SevenNet-l3i5+D3(BJ) (machine-learned potential) predicts that Co substituting for Ir (Co_Ir) in iridium(III) sulfide (Ir₂S₃) (space group Pbcn, No. 60) (1 in every 16 substituted) has a substitution energy of 0.03 eV. r2SCAN+rVV10 gives Mn substituting for Ni (Mn_Ni) in GaNi₄Sc (space group F-43m, No. 216) (1 in every 16 substituted) a substitution energy of 0.13 eV. rMS-RPBEl gives Al substituting for Sn (Al_Sn) (4-fold site) in Sn₂Ir₂Mg (space group P2/c, No. 13) (1 in every 12 substituted) (remark: doubtful: it includes the strain energy of another functional's geometry) a substitution energy of -0.55 eV. r2SCAN+rVV10 gives I substituting for Se (I_Se) (site 2 of 3) in CdMg₂Se₃ (space group Cc, No. 9) (1 in every 18 substituted) (remark: doubtful: it includes the strain energy of another functional's geometry) a substitution energy of 1.90 eV.